DFT results

Q: What does r2SCAN give for Ca3MgIr3 (space group Cmcm, No. 63)?
A: The electrons per atom (filled shells, Ir 5d) is 8.5 and the band centre from the Fermi level (filled shells, Ir 5d) is -2.49 eV.

Q: What does r2SCAN give for Sr3MgRh2O9 (space group P-3m1, No. 164)?
A: The electrons per atom (filled shells, Rh 4d) is 6.7, the band centre from the Fermi level (filled shells, Rh 4d) is -4.76 eV, the electrons per atom (filled shells, O 2p) is 5.1 and the band centre from the Fermi level (filled shells, O 2p) is -3.12 eV.

Q: What does r2SCAN give for La2Fe4Co13 (space group R3m, No. 160)?
A: The electrons per atom (filled shells, Co 3d) is 7.7 and the band centre from the Fermi level (filled shells, Co 3d) is -2.74 eV.

Task: estimate the r2SCAN result for Ba4Al3Ge5 (space group P-6m2).
Answer: electrons per atom (filled shells, Ba 5p) 6.0, band centre from the Fermi level (filled shells, Ba 5p) -13.81 eV, electrons per atom (filled shells, Al 3p) 2.4, band centre from the Fermi level (filled shells, Al 3p) -3.11 eV, electrons per atom (filled shells, Ge 4s) 1.4 and band centre from the Fermi level (filled shells, Ge 4s) -8.82 eV

Task: estimate the r2SCAN+rVV10 result for NaBa3US6 (space group R-3c, No. 167).
Answer: electrons per atom (filled shells, Ba 5p) 6.0, band centre from the valence band top (filled shells, Ba 5p) -12.31 eV, electrons per atom (filled shells, U 6d) 2.8, electrons per atom (filled shells, U 5f) 2.9, band centre from the valence band top (filled shells, U 5f) -0.93 eV and electrons per atom (filled shells, S 3p) 5.0

Q: What does r2SCAN give for La6Ir3Pd (space group P2_1/m, No. 11)?
A: The electrons per atom (filled shells, Pd 4d) is 9.3 and the band centre from the Fermi level (filled shells, Pd 4d) is -3.08 eV.

Task: estimate the r2SCAN result for VW3P8 (space group Cm).
Answer: electrons per atom (filled shells, V 3d) 4.1, band centre from the Fermi level (filled shells, V 3d) -2.53 eV, electrons per atom (filled shells, W 5d) 5.2, band centre from the Fermi level (filled shells, W 5d) -3.88 eV, electrons per atom (filled shells, P 3p) 3.4 and band centre from the Fermi level (filled shells, P 3p) -4.80 eV

Q: What does r2SCAN+U give for BiVO3 (space group P2_1/c, No. 14)?
A: The electrons per atom (filled shells, O 2p) is 5.0 and the band centre from the valence band top (filled shells, O 2p) is -4.38 eV.

Task: estimate the r2SCAN result for Ca2Rh2B (space group C2/c, No. 15).
Answer: electrons per atom (filled shells, Rh 4d) 8.6, band centre from the Fermi level (filled shells, Rh 4d) -2.54 eV, electrons per atom (filled shells, B 2p) 2.4 and band centre from the Fermi level (filled shells, B 2p) -3.89 eV

Task: estimate the r2SCAN+rVV10 result for Tl3InNp2S6 (space group C2/m, No. 12).
Answer: electrons per atom (filled shells, Tl 6s) 1.9, band centre from the Fermi level (filled shells, Tl 6s) -5.32 eV, electrons per atom (filled shells, Tl 6p) 0.9, electrons per atom (filled shells, In 5s) 0.9, band centre from the Fermi level (filled shells, In 5s) -7.04 eV and electrons per atom (filled shells, In 5p) 1.5

Q: What does r2SCAN give for La2Ag2Ga (space group C2/m)?
A: The electrons per atom (filled shells, La 5d) is 2.2, the band centre from the Fermi level (filled shells, La 5d) is -1.72 eV, the electrons per atom (filled shells, La 4f) is 0.1, the band centre from the Fermi level (filled shells, La 4f) is -1.39 eV, the electrons per atom (filled shells, Ag 4d) is 9.7 and the band centre from the Fermi level (filled shells, Ag 4d) is -5.13 eV.

Q: What does r2SCAN give for V4CoAuC2 (space group P-6m2)?
A: The electrons per atom (filled shells, V 3d) is 3.9, the band centre from the Fermi level (filled shells, V 3d) is -2.57 eV, the electrons per atom (filled shells, Co 3d) is 7.7, the band centre from the Fermi level (filled shells, Co 3d) is -2.41 eV, the electrons per atom (filled shells, Au 5d) is 9.6 and the band centre from the Fermi level (filled shells, Au 5d) is -5.09 eV.

Q: What does r2SCAN+rVV10 give for C12H15N2O4Re (space group P-1, No. 2)?
A: The electrons per atom (filled shells, N 2p) is 3.1, the band centre from the valence band top (filled shells, N 2p) is -5.67 eV, the electrons per atom (filled shells, H 1s) is 0.7, the band centre from the valence band top (filled shells, H 1s) is -5.24 eV, the electrons per atom (filled shells, Re 5d) is 3.9 and the band centre from the valence band top (filled shells, Re 5d) is -4.76 eV.

Q: What does r2SCAN give for CdMnCrS4 (space group Imma)?
A: The electrons per atom (filled shells, Cd 4d) is 10, the band centre from the Fermi level (filled shells, Cd 4d) is -8.74 eV, the electrons per atom (filled shells, Mn 3d) is 5.2, the band centre from the Fermi level (filled shells, Mn 3d) is -3.61 eV, the electrons per atom (filled shells, Cr 3d) is 4.6 and the band centre from the Fermi level (filled shells, Cr 3d) is -2.69 eV.

Q: What does r2SCAN give for Eu2TiSbO7 (space group Ima2, No. 46)?
A: The electrons per atom (filled shells, Sb 5s) is 0.7, the band centre from the Fermi level (filled shells, Sb 5s) is -10.80 eV, the electrons per atom (filled shells, Sb 5p) is 1.1, the band centre from the Fermi level (filled shells, Sb 5p) is -7.54 eV, the electrons per atom (filled shells, O 2p) is 4.9 and the band centre from the Fermi level (filled shells, O 2p) is -4.94 eV.

Task: estimate the r2SCAN result for Ba3Al2Ge4 (space group C2/m, No. 12).
Answer: electrons per atom (filled shells, Ba 5p) 5.9, band centre from the Fermi level (filled shells, Ba 5p) -13.99 eV, electrons per atom (filled shells, Al 3p) 2.1, band centre from the Fermi level (filled shells, Al 3p) -4.12 eV, electrons per atom (filled shells, Ge 4s) 1.5 and band centre from the Fermi level (filled shells, Ge 4s) -8.36 eV

Q: What does r2SCAN give for Na2CrIr2S6 (space group C2/m, No. 12)?
A: The electrons per atom (filled shells, Cr 3d) is 4.7, the band centre from the Fermi level (filled shells, Cr 3d) is -2.13 eV, the electrons per atom (filled shells, Ir 5d) is 7.5, the band centre from the Fermi level (filled shells, Ir 5d) is -2.71 eV, the electrons per atom (filled shells, S 3p) is 4.6 and the band centre from the Fermi level (filled shells, S 3p) is -3.34 eV.

Q: What does r2SCAN give for CeCu6O8Br (space group Fm-3m, No. 225)?
A: The electrons per atom (filled shells, O 2p) is 5.0, the band centre from the Fermi level (filled shells, O 2p) is -4.13 eV, the electrons per atom (filled shells, Br 4p) is 5.7 and the band centre from the Fermi level (filled shells, Br 4p) is -2.34 eV.

Task: estimate the r2SCAN result for Fe4RuIr5 (space group P4/mmm).
Answer: electrons per atom (filled shells, Fe 3d) 6.5, band centre from the Fermi level (filled shells, Fe 3d) -3.59 eV, electrons per atom (filled shells, Ru 4d) 7.2, band centre from the Fermi level (filled shells, Ru 4d) -3.29 eV, electrons per atom (filled shells, Ir 5d) 8.0 and band centre from the Fermi level (filled shells, Ir 5d) -3.50 eV

Q: What does r2SCAN give for ErPt2Si2 (space group I4/mmm, No. 139)?
A: The electrons per atom (filled shells, Er 5d) is 2.1, the band centre from the Fermi level (filled shells, Er 5d) is -3.17 eV, the electrons per atom (filled shells, Pt 5d) is 9.0, the band centre from the Fermi level (filled shells, Pt 5d) is -4.43 eV, the electrons per atom (filled shells, Si 3p) is 3.0 and the band centre from the Fermi level (filled shells, Si 3p) is -4.58 eV.

Q: What does r2SCAN give for Y2RhIr (space group P4/mmm, No. 123)?
A: The electrons per atom (filled shells, Y 4d) is 2.0, the band centre from the Fermi level (filled shells, Y 4d) is -2.70 eV, the electrons per atom (filled shells, Rh 4d) is 8.5, the band centre from the Fermi level (filled shells, Rh 4d) is -2.39 eV, the electrons per atom (filled shells, Ir 5d) is 8.1 and the band centre from the Fermi level (filled shells, Ir 5d) is -2.63 eV.

Task: estimate the r2SCAN result for Sc6CoIn2 (space group P-62m, No. 189).
Answer: electrons per atom (filled shells, Sc 3d) 1.8, band centre from the Fermi level (filled shells, Sc 3d) -1.25 eV, electrons per atom (filled shells, Co 3d) 7.9, band centre from the Fermi level (filled shells, Co 3d) -1.86 eV, electrons per atom (filled shells, In 5s) 1.3 and band centre from the Fermi level (filled shells, In 5s) -5.72 eV

Task: estimate the r2SCAN+rVV10 result for Ni3CoSe8 (space group C2/m, No. 12).
Answer: electrons per atom (filled shells, Ni 3d) 8.6, band centre from the Fermi level (filled shells, Ni 3d) -2.82 eV, electrons per atom (filled shells, Co 3d) 7.7, band centre from the Fermi level (filled shells, Co 3d) -1.91 eV, electrons per atom (filled shells, Se 4p) 4.3 and band centre from the Fermi level (filled shells, Se 4p) -3.68 eV

Task: estimate the r2SCAN result for La4CoAu3 (space group P4/mmm, No. 123).
Answer: electrons per atom (filled shells, La 5d) 2.3, band centre from the Fermi level (filled shells, La 5d) -2.21 eV, electrons per atom (filled shells, La 4f) 0.2, band centre from the Fermi level (filled shells, La 4f) -1.83 eV, electrons per atom (filled shells, Co 3d) 7.7 and band centre from the Fermi level (filled shells, Co 3d) -1.99 eV